DFT results

aqueous [Sb(C2H3O2)(OH)2(H2O)] complex, seesaw, singlet, ligand bound by 1 carboxyl O; ligand, in any protonation state: acetate | B3LYP-D4/C-PCM with no outer waters | largest harmonic wavenumber: 3827 1/cm